Calculated properties

* Y5Ni2Bi in I4/mcm, r2SCAN lattice parameters and atomic positions: r²SCAN+SOC Sharvin conductance per unit area through the (001) plane 0.228 ×10¹⁵ S/m², Sharvin conductance per unit area through the (100) plane 0.234 ×10¹⁵ S/m², Sharvin conductance per unit area through the (110) plane 0.223 ×10¹⁵ S/m², Sharvin conductance per unit area through the (101) plane 0.243 ×10¹⁵ S/m², Sharvin conductance per unit area through the (111) plane 0.231 ×10¹⁵ S/m²
* amorphous InGaZnO4 (cooled at 3 K/ps), In atom (neighbours O at 2.07, 2.10, 2.15, 2.19, 2.32 and 2.39 Å; nearest metal In at 3.20 Å; 3.29 Å from the defect) at interstitial H (charge 0; as H on metal; nearest metals Zn at 1.7 Å, Zn at 1.7 Å, Ga at 2.8 Å, In at 3.1 Å and In at 3.2 Å): LAK on r²SCAN geometries (remark: a learned potential made the glass; the structure isn't a minimum in HSE06; the isotropic part lacks core polarization; this form is never the stable one in HSE06) a_iso(¹¹⁵In) -49.6 MHz, smallest-magnitude principal value of the ¹¹⁵In hyperfine tensor -47.9 MHz, ¹¹⁵In hyperfine interaction along the principal axis of second-strongest coupling -49.3 MHz, principal hyperfine parameter Aii of ¹¹⁵In (largest in magnitude) -51.6 MHz
* Cu_i in amorphous TiSi2O6, net charge +1, mean of the cells: DFT (r2SCAN) (remark: a learned potential made the glass) Cu Bader charge, transition-state configuration of migration 0.80 e, total magnetization at the diffusion saddle point 0 μB, d_min(Cu–X), X = any atom, migration saddle point 1.97 Å, saddle-point strain energy of the amorphous network during migration 0.73 eV
* AgAuCd2 in Fm-3m, r2SCAN lattice parameters and atomic positions: r²SCAN + Boltzmann transport with a constant relaxation time (remark: this method missed its lab check on Hall coefficients for a constant mean free path; the lattice has imaginary phonons at 295 K in one or more functionals) low-field Hall coefficient R0 at T = 295 K 0.332 ×10⁻¹⁰ m³/C
* titanium-doped HfO2, antipolar orthorhombic phase (Pbca), dopant concentration 6.25% of cation sites, in-plane lattice fixed to the polar phase's (001) plane at -1% biaxial strain, most stable orientation of this phase, one Hf30Ti2O64 special quasirandom structure: r²SCAN+rVV10 mean Bader charge on Ti atoms 2.36 e, mean Bader charge on Hf atoms 2.73 e, mean Bader charge on O atoms -1.35 e
* Mn-doped orthorhombic Pbcn Hf0.5Zr0.5O2 with 3.12% of cation sites doped and charge-compensating O vacancies on 1.56% of O sites, σ = 0, single SQS configuration, Zr16Hf15MnO63: r²SCAN+rVV10 mean Bader charge on Mn atoms 1.50 e, mean Bader charge on Hf atoms 2.73 e, mean Bader charge on Zr atoms 2.70 e, mean Bader charge on O atoms -1.36 e
* Ga-Zn-O in the amorphous phase (Ga:Zn at. ratio 1:5), Zn atom (neighbours O at 1.90, 1.93, 2.01 and 2.11 Å; nearest metal Zn at 2.87 Å; 5.01 Å from the defect) at an O vacancy (charge +1; the missing O was bonded to 1 Ga and 3 Zn; nearest metals Ga at 1.8 Å, Zn at 2.3 Å, Zn at 2.3 Å, Zn at 2.4 Å and Zn at 3.5 Å): LAK on r²SCAN geometries (remark: not checked against measurements; a learned potential made the glass; the isotropic part lacks core polarization; this form is never the stable one in HSE06) ⁶⁷Zn isotropic hyperfine parameter A_iso 12.1 MHz, ⁶⁷Zn HFC tensor principal value of least magnitude 11.1 MHz, intermediate-magnitude ⁶⁷Zn A-tensor principal component 11.4 MHz, largest-magnitude principal value of the ⁶⁷Zn hyperfine tensor 13.9 MHz
* elementary step MoO2Br2* → MoO2Br* + Br* on NH-covered Mo(110) with 7.1 preadsorbed NH per nm², supercell area of 1.12 nm²: optB88-vdW//rev-vdW-DF2 (remark: the same calculation in rev-vdW-DF2 missed its lab check on clean surfaces' barriers; the layer rearranges into a higher form than its reference, and a lower one may exist; the layer has a lower arrangement that the search missed; the search may have missed a lower arrangement of the layer) reaction barrier measured from the adsorbed reactant 0.62 eV